First-principles data

Q: What does MACE-MPA-0 (machine-learned potential) give for monoclinic Ga2LuY3B2 [Cm]?
A: The formation energy from the elements is -0.32 eV per atom.

Task: estimate the HSE06 hybrid DFT result for CdI2-type SiS2 (shear strain of +2.4% between the [11-20] and [0001] directions).
Answer: calculated minimum vertical band gap 2.865 eV

Q: What does HSE06 hybrid DFT give for rhombohedral Au2InSb [R-3m]?
A: The formation energy from the elements is -0.05 eV per atom.

Task: estimate the DFT (PBEsol) result for RbBaSb [P63/mmc] (remark: without LO-TO splitting).
Answer: highest-frequency Γ mode without LO–TO splitting 103 1/cm

Q: What does HSE06+D3 give for 1T-PtS2 [P-3m1] (+3.38% shear strain between [1-100] and [0001])?
A: The calculated E_g is 1.33 eV.
In experiments on unstrained PtS2 (P-3m1), the band gap is 0.95 eV.

Q: What does r2SCAN meta-GGA give for Zr4CN3 [I4/mmm]?
A: The D(E) averaged from about 0.2 eV below to about 0.2 eV above E_F is 0.275 states/eV per atom.

Task: estimate the r2SCAN meta-GGA result for tetragonal In2CuPd3 [P4/mmm].
Answer: formation energy from the elements -0.44 eV per atom

Q: What does r2SCAN+D3(BJ) give for Bi3Sb3WO12 [R3] (remark: doubtful)?
A: The electron effective mass is 1.07 m_e.

Q: What does PET-OMAD-S (machine-learned potential) give for Be2SnPbP4 [I-4]?
A: The bulk elastic modulus is 72 GPa.

Task: estimate the GW (G₀W₀@PBEsol) result for InAl4Sb5 [I-4].
Answer: calculated E_g 1.55 eV

Q: What does HSE06 hybrid DFT give for Ni2C [I4/mcm] (at 8 GPa)?
A: The minimum optical phonon frequency ω_min at the Γ point (imaginary modes negative) is -132.6 1/cm.

Task: estimate the r2SCAN meta-GGA result for Sc3GaN4 [Pmmm] (+2.4% biaxial strain in the (010) plane).
Answer: unit-cell parameter a 3.221 angstrom, cell parameter along the b axis 4.415 angstrom, c 6.395 angstrom, ρ 4.758 g/cm^3, avg. NN distance r_NN 2.208 angstrom and minimum first-shell distance around Sc 2.208 angstrom

Q: What does DFT-LDA give for cubic Ga4SrBaO8 [F-43m] (remark: doubtful: it includes the strain energy of another functional's geometry)?
A: The formation energy from the elements is -2.27 eV per atom.

Q: What does PET-MAD-S 1.6 (machine-learned potential) give for cubic GaCuLaMg [F-43m] (remark: without LO-TO splitting)?
A: The highest-frequency Γ mode without LO–TO splitting is 188 1/cm.

Q: What does vdW-DF2 give for monoclinic In5GaP2Bi4 [C2]?
A: The calculated E_g is 0.00 eV.

Task: estimate the DD-r2SCANH result for trigonal Rb2TeO3 [P321] (in the unit cell of Cs2TeO3).
Answer: calculated minimum vertical band gap 6.868 eV

Task: estimate the MACE-MPA-0 (machine-learned potential) result for tetragonal Ga2PdLaSi [I4mm].
Answer: atomic volume 19.7 Å^3/atom

Task: estimate the DFT (PBEsol) result for GaScIn2N4 [Cmmm].
Answer: atomic volume 11.5 Å^3/atom

Task: estimate the PET-OMAD-S (machine-learned potential) result for monoclinic GePtS3Se [C2/m].
Answer: formation energy from the elements -0.40 eV per atom

Task: estimate the rVV10 result for rhombohedral IrSeF [R3m].
Answer: calculated E_g 0.86 eV

Task: estimate the HSE12s result for rhombohedral SnAu2Sb [R-3m] (+1.5% equibiaxial strain in (11-20), other strain components zero).
Answer: calculated E_g 0.00 eV

Task: estimate the HSE06 hybrid DFT result for cubic MoWV2 [Fm-3m] (pressurized to 1.5 GPa).
Answer: atomic volume 14.1 Å^3/atom

Q: What does MACE-MPA-0 (machine-learned potential) give for cubic CoRhP [F-43m]?
A: The minimum optical phonon frequency ω_min at the Γ point (imaginary modes negative) is 250.6 1/cm.

Q: What does LMBJ give for monoclinic Sc2Sr2O5 [C2/m] (remark: doubtful)?
A: The hole effective mass (harmonic mean over directions) is 1.832 m_e.

Q: What does DFT (PBEsol) give for orthorhombic CdMg2O3 [Immm]?
A: The formation energy from the elements is -2.13 eV per atom.

Task: estimate the HSEsol result for BaCa2S3 [Immm] (remark: doubtful).
Answer: electron effective mass 0.40 m_e

Q: What does DFT-LDA give for orthorhombic Sc4AsSe3 [Cmmm]?
A: The minimum optical phonon frequency ω_min at the Γ point (imaginary modes negative) is 89.07 1/cm.

Task: estimate the r2SCAN+D3(BJ)-ATM result for orthorhombic AgYTeSe [Cmm2].
Answer: atomic volume 26.7 Å^3/atom

Q: What does PET-OMat-S (machine-learned potential) give for SrIr3Ga2 [P6/mmm]?
A: The c44 is 75.44 GPa, the Poisson's ratio from the Hill-averaged bulk and shear moduli is 0.302, the v_L (polycrystal) is 4.421 km s⁻¹, the shear sound speed (polycrystalline) is 2.354 km s⁻¹ and the Θ_D (elastic) is 298.3 K.

Task: estimate the PET-OMat-S (machine-learned potential) result for tetragonal PtNiCoSc3 [I4/mmm].
Answer: Voigt–Reuss–Hill shear modulus 38.40 GPa, Hill-averaged Young's modulus 103.8 GPa, highest Gamma-point phonon wavenumber of the calculated cell 267.1 1/cm, mixing enthalpy with respect to P4/mmm Sc3CoNi2 and P4/mmm Sc3CoPt2 -10.96 meV atom⁻¹, Poisson's ratio from the Hill-averaged bulk and shear moduli 0.351 and v_L (polycrystal) 4.717 km s⁻¹

Task: estimate the PBEsol0 result for trigonal GaIn2N3 [P-3m1] (under uniaxial strain of +1.5% in the [0001] direction, other dimensions fixed).
Answer: calculated minimum vertical band gap 2.134 eV

Q: What does PET-OMAD-S (machine-learned potential) give for orthorhombic Mg3SrO4 [Cmmm]?
A: The Voigt–Reuss–Hill shear modulus is 79.46 GPa, the Hill-averaged Young's modulus is 198.0 GPa, the Poisson's ratio from the Hill-averaged bulk and shear moduli is 0.246, the v_L (polycrystal) is 7.567 km s⁻¹, the shear sound speed (polycrystalline) is 4.391 km s⁻¹ and the Θ_D (elastic) is 646.3 K.